tetragonal YbGa₂Al₂ (No. 139) was studied in r2SCAN-L, where its density of states within about 0.2 eV of the Fermi level equals 0.277 states/eV per atom.
rhombohedral Cs₄BeAs₂ (No. 166) was studied in HSE06 hybrid DFT, where its calculated smallest direct gap equals 1.762 eV.
Within r2SCAN-L, orthorhombic Al₄N₂AsSb (No. 25) is found to have a density of states within about 0.2 eV of the Fermi level of 0.209 states/eV per atom.
monoclinic Li₃AuZn (No. 15) was studied in DFT-LDA, where its density of states within about 0.2 eV of the Fermi level equals 0.315 states/eV per atom.